Computed values

cubic BeCo₂O₄ (Fd3̄m); r²SCAN+U+rVV10; V/N: 8.0 Å³ per atom
tetragonal DyNiCuSi₂ (P4/nmm); r²SCAN; V/N: 15.1 Å³ per atom
La4In3 (I4/mmm); r²SCAN; V/N: 32.4 Å³ per atom
monoclinic Be₂CrTe₃ (P2/m); r²SCAN; V/N: 24.9 Å³ per atom